Calculated properties

* gallium zinc oxide (amorphous, 2 Ga per 1 Zn), O atom (bonded to 1 Ga and 2 Zn; 2.65 Å from the defect) at interstitial H (charge -1; as H on metal; nearest metals Ga at 1.6 Å, Ga at 2.1 Å, Ga at 2.9 Å, Zn at 3.1 Å and Zn at 3.2 Å): LAK on r2SCAN geometries (remark: such values missed their lab check; a learned potential made the glass; usually not the lowest form at this charge; includes a lasting rearrangement of the glass; the sign means little, as η is near 1) C_Q(¹⁷O) -4.29 MHz
* amorphous InGaZnO4 (cooled at 270 K/ps), O atom (bonded to 1 In, 2 Ga and 1 Zn; 3.40 Å from the defect) at interstitial H (charge +1; as a hydroxyl; nearest metals Ga at 2.4 Å, Zn at 2.5 Å, Zn at 2.6 Å, In at 2.9 Å and Zn at 2.9 Å): LAK on r2SCAN geometries (remark: such values missed their lab check; a learned potential made the glass; includes a lasting rearrangement of the glass) C_Q(¹⁷O) -1.84 MHz